Simulation summary

Q: What does BEEF-vdW on rev-vdW-DF2 geometries give for an ordered monolayer of the sulfonic acid C6H6O3S (R-SO3H → RSO3* + H*, R = phenyl, H* on a surface anion) on clean Cu2O(111) surface (remark: not checked against measurements; a non-stoichiometric surface may be more stable; a small difference, which magnifies errors; at one density or more, not every molecule is bonded to the surface; at one density or more, protons moved, so the layer isn't quite the equation's product; at one density or more, includes a rearrangement of the surface)?
A: The reaction energy per added molecule (on going from 3.23 to 4.84 per nm², negative if favourable) is -0.5 eV.

Task: estimate the RPBE//r²SCAN+rVV10 result for HF-modified α-Al2O3(1-102) (6.6 molecules/nm² adsorbed on the bare surface) (simulation cell with a 1.22 nm² cross-section parallel to the surface).
Answer: shift of the vacuum level from the unmodified surface (against the potential deep in the slab) 2.03 eV

Q: What does PBEsol ΔSCF on r²SCAN+rVV10 geometries give for a Si atom (bonded to 4 F, and to O of the surface) of intact adsorbed SiF4 on bare m-HfO2(001) surface (adsorbate coverage of 0.95 per nm²) (remark: not checked against measurements; the surface is metastable, as it has a lower form; at best metastable, as a reacted form is lower; a bond of the surface opens)?
A: The core-level Si 2p3/2 binding-energy shift (relative to Si bonded to 4 F in gaseous SiF4) is -1.79 eV.

Task: estimate the HSE06 ΔSCF on r²SCAN geometries result for an O atom (neighbours In at 2.08 Å (which has 5 O), In at 2.16 Å (5 O), In at 2.34 Å (6 O); 2.19 Å from the defect) at an O vacancy holding two H (charge 0; as two H on metals; the missing O was bonded to 2 In, 1 Ga and 1 Zn; nearest metals Zn at 1.7 Å, Ga at 2.0 Å, In at 2.8 Å, In at 2.8 Å and In at 3.2 Å) in amorphous mixed oxide of indium, gallium and zinc in the atomic proportions 3:2:1 (remark: not checked against measurements; a learned potential made the glass; includes a lasting rearrangement of the glass).
Answer: core-level O 1s binding-energy shift (relative to its element's mean in the defect-free film) 0.12 eV

Q: What does r²SCAN with semicore states give for an In atom (bonded to 6 O at 2.06 to 2.63 Å) in a-InGaO (In:Ga = 1:2) (pristine, quenched model 6) (remark: such values missed their lab check, which had only other elements; a learned potential made the glass)?
A: The quadrupole coupling C_Q of ¹¹⁵In is -274 MHz.

Task: estimate the r²SCAN with HSE06 band edges result for a Pb dopant on an Al site in InAl3As4 (No. 215) (alloy with ordered site occupancies) (remark: this method missed its lab check on levels).
Answer: zero phonon line (hole capture at charge 0) 1.34 eV, relaxation energy (hole capture at charge 0) 0.18 eV, mean phonon energy (hole capture at charge 0) 27 meV, lower bound on the Huang Rhys factor (hole capture at charge 0) 6.6, classical barrier to nonradiative capture (hole capture at charge 0) 1.89 eV and emission width at 300 K (hole capture at charge 0) 0.24 eV

Q: What does HSE06 (partly with r²SCAN force constants) + T-matrix and Boltzmann transport give for an Au dopant on an In site in cubic indium monoarsenide (No. 216) (neutral charge state, spin moment 2 μ_B, defect density 1×10²⁰ cm⁻³, within the RTA at 300 K) (remark: the same calculation in r2SCAN missed its lab check; leaves out scattering by the defect's spin or reorientation; from a small supercell, whose images affect the defect strongly)?
A: The phonon frequency (below which 50% of the heat is carried) is 1.1 THz and the phonon mean free path (below which 50% of the heat is carried) is 92 nm.

Q: What does PBEsol ΔSCF on HSE06 geometries give for a Si atom (bonded to 2 O at 1.62 to 1.68 Å, 1 C at 1.94 Å and 1 Si at 2.43 Å; 1.3 Å from the defect's centre; 0.6 Å into the amorphous SiO2 from the interface) at an O vacancy (charge 0; 0.6 Å into the amorphous SiO2 from the interface) in a stack of SiO2 on (11-20) 4H-SiC (remark: atoms' shifts narrowly missed their lab check; one small model of the interface; the frozen core made Si's shifts 12% too large in test molecules; includes this model's interface dipole)?
A: The core-level Si 2p binding-energy shift (relative to the mean line inside the 4H-SiC without the defect) is 0.81 eV, the initial-state part of the Si 2p shift (relative to the mean line inside the 4H-SiC without the defect) is 0.53 eV and the final-state (screening) part of the Si 2p shift (relative to the mean line inside the 4H-SiC without the defect) is 0.28 eV.

Task: estimate the PBEsol on HSE06 geometries result for the complex formed by a F dopant on an O site and a vacancy on the O sublattice in zircon-type ZrSiO4 (charge -2, spin 1/2, about Cs symmetry, nucleus: Zr with 7 O at 2.23 to 2.79 Å and 1 Si at 2.52 Å, with the most spin) (remark: hardly checked against measurements for such a metal; the orbital term is left out, and may be large; the isotropic part lacks core polarization).
Answer: axial ⁹¹Zr hyperfine coupling b (A∥ = a + 2b) 14.9 MHz

Task: estimate the r²SCAN on HSE06 geometries result for In on Ga's site next to a vacancy of O in β-Ga2O3 (C2/m) (charge +1, spin 1/2, on the Ga site with 4 O at a mean 1.84 Å and the O site with 3 Ga at a mean 1.91 Å, about Cs symmetry, nucleus: O with 3 Ga at 1.85 to 1.90 Å, 3.37 Å from the atom with the most spin, mean of 2 alike) (remark: this charge is never the stable one).
Answer: quadrupole coupling eQVzz/h of ¹⁷O 6.82 MHz and net spin on the atom (in its Voronoi cell) 0.024 electrons

Q: What does DFT-r2SCAN give for F on N's site with added H near the interface of Si3N4 on the polar faces of GaN (depth 3.2 Å in the GaN, Ga-polar (0001) face against Si3N4, interface 1) (remark: one site in one model; not checked against measurements)?
A: The binding energy (positive if bound) relative to interstitial H 4.9 Å into the GaN (Fermi level at mid-gap of GaN) is -0.13 eV and the binding energy (positive if bound) relative to interstitial H 4.9 Å into the GaN (Fermi level at the CBM of GaN) is 1.39 eV.

Task: estimate the r²SCAN+rVV10//rev-vdW-DF2 result for the decomposition of SiCl4* to SiCl3* + Cl* over silicon-terminated NiSi2(111) with preadsorbed nickel (15.6 atoms/nm²) (1.15 nm² of surface per periodic cell) (remark: the same calculation in rev-vdW-DF2 missed its lab check on clean surfaces' barriers; DFT didn't follow the whole path).
Answer: activation barrier from the adsorbed reactant 0.51 eV, reverse activation barrier from the separately adsorbed products 1.51 eV and energy of the transition state relative to the gas-phase reactant -0.60 eV

Q: What does BEEF-vdW on rescaled rev-vdW-DF2 geometries give for a single Zr dopant replacing a host atom 3.9 Å under the Pd(100) surface (remark: the same calculation in rev-vdW-DF2 missed its lab check on pure metals)?
A: The substitution energy (Zr taken from solid Zr, Pd returned to solid Pd) is -3.88 eV.

Task: estimate the DFT-r2SCAN result for an O atom (neighbours Ga at 1.88 Å (which has 4 O), In at 2.22 Å (5 O), In at 2.26 Å (5 O); 3.93 Å from the defect) at an O vacancy holding one H (charge +1; as H on metal; the missing O was bonded to 4 In; nearest metals In at 2.0 Å, In at 2.3 Å, In at 2.4 Å, In at 2.5 Å and In at 3.3 Å) in amorphous In-Ga oxide (In:Ga = 2:1) (remark: such values missed their lab check; a learned potential made the glass; includes a lasting rearrangement of the glass).
Answer: quadrupole coupling C_Q of ¹⁷O 4.85 MHz and field-gradient asymmetry η 0.53

Task: estimate the HSE06 on r²SCAN geometries result for a Ga atom (bonded to 4 O; 3.55 Å from the defect) at interstitial H (charge -1; as a hydroxyl; nearest metals Ga at 2.4 Å, Zn at 2.6 Å, In at 3.0 Å, Ga at 3.1 Å and Ga at 3.5 Å) in amorphous mixed oxide of indium, gallium and zinc in the atomic proportions 1:2:1 (remark: such values missed their lab check; a learned potential made the glass; it may ionize in a larger cell; metals trap two of the electrons, and in HSE06 such forms are almost never as stable as charge +1; the sign means little, as η is near 1).
Answer: quadrupole coupling C_Q of ⁷¹Ga 12.2 MHz

Task: estimate the RPBE//r²SCAN+rVV10 result for the etch reaction HfF4(s) + 3 iPrOH(g) → HfF(OiPr)3(g) + 3 HF(g) of bulk HfF4 (C2/c) (remark: only r2SCAN+rVV10 has a lab check's verdict).
Answer: overall reaction energy per atom removed 2.04 eV

Task: estimate the DD-r²SCAN result for the complex formed by a substitutional Sb atom and a substitutional Te atom in diamond cubic elemental silicon (M_tot = 1 μ_B at q = +2, M_tot = 0 μ_B at q = +1) (remark: it has rearranged away from the named sites; the pair isn't bound at some charges; one vibration describes it poorly; such barriers missed their lab check, and real ones can be far lower).
Answer: classical capture barrier from the configuration-coordinate curves (hole capture at charge +1) 0.06 eV

Task: estimate the DFT-PBEsol result for the band of the bend of OH bonded to Si (mixed with the Si-O stretch of OH bonded to Si; motion of the slab's own bonds; the higher in wavenumber of 2 such; one mode per cell) at the reacting site after the step O-H* + HfCl4 → O-HfCl3* + HCl on amorphous SiO2 surface with 4.1 OH groups per nm² (cell covering 1.5 square nanometres) (remark: such values missed their lab check in r2SCAN+rVV10; one small patch, and a learned potential made the glass; the product may have lower forms).
Answer: harmonic wavenumber 967 cm-1

Q: What does rev-vdW-DF2 give for Ru(dmbd)(CO)3* → Ru(CH3C(CH2)C(CH2)CH2)(CO)3* + H* on Ru(10-15) with 5.9 CO nm⁻² preadsorbed (1.69 nm² cell, dmbd: 2,3-dimethylbutadiene) (remark: this method missed its lab check on clean surfaces' barriers; the clean surface was searched harder than the layer)?
A: The energy of the transition state less that on the clean surface, both relative to the gas is 0.40 eV.

Q: What does DFT-r2SCAN give for an added N atom (bonded to 3 W at 2.10 to 2.19 Å and 2 Hf at 2.13 to 2.39 Å; 1.5 Å outside the electrode's outer plane) at N on O's site (1.5 Å outside the electrode's outer plane) in a stack of m-HfO2(010) sandwiched by W(110) electrodes (remark: one small model of the interface; atoms move off their sites)?
A: The Bader charge of N (ground state) is -1.69 e.

Q: What does harmonic transition-state theory on RPBE//rev-vdW-DF2 give for the reaction SiH3Cl* → SiH3* + Cl* on Si-terminated C54-TiSi2(111) precovered with 3.9 (Cp) per nm² (1.82 nm² of surface per periodic cell) (remark: the layer has a lower arrangement that the search missed; the surface itself rearranges; DFT didn't follow the whole path)?
A: The log10 of the reaction probability per collision from the gas (300 °C, if the layer doesn't block it) is -19.6.

Task: estimate the r²SCAN+rVV10 result for free-standing TiO2 in the rutile structure (P42/mnm, (110) slab, thickness = 6 cation layers) (La,F co-doped 2×1 cell, 1 La on Ti and 1 F on O per 38 Å² cell, bare, dopants in the second cation layer) (remark: not checked against measurements).
Answer: mean effective coordination number of La 6.0, mean bond length of La 2.380 Å, mean Bader charge of La 2.17 e, mean number of cations bound to F 2, mean bond length of F 2.100 Å and mean Bader charge of F -0.78 e

Q: What does DFT-r2SCAN give for an extra Ir atom in OSG (SiCOH) in which one quarter of the bridges are CH2 (defect charge +1, energetically preferred site of each cell, arithmetic mean over cells) (remark: the glass is a bond-switching model)?
A: The Bader charge of Ir is -0.57 e and the net spin moment is 0.0 μB.

Task: estimate the RPBE result for Si at the Σ27 (115) symmetric tilt grain boundary (tilt axis [1-10]) in fcc Cu (area per solute atom of 1.00 nm²) (remark: only its sign in r2SCAN was checked against measurements).
Answer: Rice-Wang change in the work of separation per solute atom (negative if embrittling) (solute at its most stable site on either fracture surface) -0.12 eV

Q: What does PBEsol on HSE06 geometries give for the complex formed by a Mg dopant on a Si site and a P dopant on a C site in 4H-carborundum (4H polytype, charge +2, spin 3/2, on the quasi-cubic site of C and the quasi-cubic site of Si, about C3v symmetry, nucleus: Mg with 4 C at 2.09 to 2.36 Å and 1 P at 2.39 Å, part of the defect, 2.09 Å from the atom with the most spin)?
A: The quadrupole coupling eQVzz/h of ²⁵Mg is 6.12 MHz and the net spin on the atom (in its Voronoi cell) is 0.110 electrons.

Task: estimate the LAK on r²SCAN geometries result for an O atom (bonded to 2 In and 2 Zn; 3.68 Å from the defect) at interstitial H (charge +1; as a hydroxyl; nearest metals Zn at 2.5 Å, Zn at 2.5 Å, Zn at 2.7 Å, Zn at 2.7 Å and In at 2.8 Å) in a-InZnO (In:Zn = 1:2) (remark: such values missed their lab check; a learned potential made the glass).
Answer: quadrupole coupling C_Q of ¹⁷O 2.55 MHz

Task: estimate the r²SCAN with HSE06 band edges result for a Sb dopant on a Zn site in zinc blende ZnS (remark: a charge may not be stable; an unsure finite-size correction; the host's gap may be too narrow).
Answer: transition level above valence band (+3/+2) 0.10 eV and transition level below conduction band (+3/+2) 3.28 eV

Task: estimate the HSE06 on r²SCAN geometries result for an O atom (bonded to 1 Ga and 2 Zn; to 2 Ga and 1 Zn without the defect; 2.36 Å from the defect) at interstitial H (charge -1; as a hydroxyl; nearest metals Ga at 2.5 Å, Zn at 2.6 Å, Zn at 2.8 Å, Zn at 2.8 Å and Ga at 3.1 Å) in amorphous Ga-Zn oxide (Ga:Zn = 1:1) (remark: such values missed their lab check; a learned potential made the glass; metals trap two of the electrons; includes a lasting rearrangement of the glass).
Answer: quadrupole coupling C_Q of ¹⁷O 4.85 MHz

Q: What does PBEsol (partly with r²SCAN force constants) + T-matrix and Boltzmann transport give for an As dopant on a N site in beta-trisilicon tetranitride (No. 176) (Wyckoff 6h N site, charge state -2, off-centre As, phonon–carrier scattering neglected, n_d = 1×10²⁰ cm⁻³) (remark: the same calculation in r2SCAN missed its lab check on dopants that give free carriers; the defect's scattering is probably a little low; may not be converged in the phonon mesh; this method makes the pure crystal's conductivity far too high)?
A: The lattice thermal conductivity at 300 K (perpendicular to c) is 43.6 W/(m K) and the lattice thermal conductivity at 300 K (along c) is 68.4 W/(m K).

Task: estimate the optB88-vdW//rev-vdW-DF2 result for the reaction CH3C(CH2)NCCH3* → CH3CNC(CH2)CH2* + H* on Co/Si-terminated CoSi2(110) (remark: not checked against measurements; the surface itself rearranges).
Answer: reaction energy (each species adsorbed separately) 0.21 eV

Task: estimate the r²SCAN+rVV10 result for a metal-ferroelectric-metal stack of (111)-oriented Pca2_1 Hf0.5Zr0.5O2 and Pt(111) electrodes at zero bias (6 cation planes thick, ordered alloy, fcc Pt strained to fit the film, abrupt single-domain model, polarization counted from cubic fluorite, with Nb in place of all the outermost cations and 1/2 O added for each outermost cation at its top interface, polarized toward the top interface) (remark: not checked against measurements; an electrode reconstructed; rough, as the potential in the film isn't linear; the film became distorted at an interface).
Answer: electric displacement field in the film's middle 29.0 μC/cm²

Q: What does LAK on r²SCAN geometries give for an O atom (bonded to 2 In and 2 Zn; to 1 In and 2 Zn without the defect; 3.27 Å from the defect) at an O vacancy (charge 0; the missing O was bonded to 2 In and 2 Zn; nearest metals Zn at 1.5 Å, In at 1.9 Å, In at 2.3 Å, Zn at 2.3 Å and Zn at 3.5 Å) in amorphous mixed oxide of indium, gallium and zinc in the atomic proportions 3:1:1 (remark: such values missed their lab check; a learned potential made the glass; it may ionize in a larger cell)?
A: The quadrupole coupling C_Q of ¹⁷O is 3.41 MHz.